First-principles data

orthorhombic strontium stannate (SrSnO₃) (space group Imma), Li replacing Sr (Li_Sr) | r2SCAN with HSE06 band edges (remark: The perfect crystal gains by a distortion that a defect or a carrier set off in another calculation, so it is probably unstable at 0 K, and these numbers are for the undistorted form) | transition level ε(0/-) measured from the VBM 0.97 eV | transition level ε(0/-) measured down from the CBM 2.50 eV
rhombohedral Sr₂PdGa (space group R3m) | r2SCAN+rVV10 | calculated monolayer energy gap 0.00 eV